Q: What does HSE06 give for Ti on Hf's site next to interstitial N in monoclinic HfO2 (P21/c) (net spin 0 μB at charge -1 and 1 μB at charge -2, in a metastable form at charge -1) (remark: one charge is never the lowest (negative U))?
A: The (1-/2-) level relative to the valence band maximum is 4.02 eV and the (1-/2-) level's depth below the conduction band minimum is 1.70 eV.

Q: What does r2SCAN+rVV10 give for wurtzite AlN alloyed with Sr and Sn at 25% and 25% of the cation sites, respectively (no applied stress, one SQS realization with cell contents Al₂₄Sr₁₂Sn₁₂N₄₈)?
A: The volume per cation site is 27.52 Å^3, the axial ratio is 1.571 and the mean u parameter is 0.3872.

Q: What does r2SCAN ΔSCF on r2SCAN+rVV10 geometries give for an N atom (in BClH3N2; bonded to 2 H and N; donating an H bond to N) of the adsorbed product of the step N-BCl2* + N2H4 → N-BCl(NHNH2)* + HCl (earlier: BCl3 binds at N-H and loses Cl as HCl) on β-Si₃N₄(0001) termination carrying 6.0 NH₂ + 6.0 NH per nm² (at a coverage of 0.67/nm²) (remark: not checked against measurements; the product may have lower forms)?
A: The N 1s CLS vs. the N site with 2 H and one N as bonded neighbors in gas-phase N₂H₄ is -2.45 eV, the ΔBE_initial-state(N 1s) vs. N bonded to 2 H and N in N₂H₄(g) is -0.79 eV and the relaxation contribution to the N 1s chemical shift, referenced to nitrogen bonded to 2 H and one N in the free N₂H₄ molecule is -1.66 eV.

Q: What does detailed balance with unit sticking on optB88-vdW//rev-vdW-DF2 give for CH₃C(CH₃)O adsorbed on the Pt(111) surface (remark: the same calculation in rev-vdW-DF2 missed its lab check on binding energies)?
A: The lg(k_des/s⁻¹) at T = 200 °C is 9.7, the lg(k_des/s⁻¹) at T = 300 °C is 10.9 and the lg(k_des/s⁻¹) at T = 400 °C is 11.7.